{"compound": "gaseous Ge(OEt)2⁺", "system": "doublet, rearranged, cation of: diethoxogermanium", "method": "ωB97X-D3(BJ)", "d_min(Ge–O) [Å]": 1.746}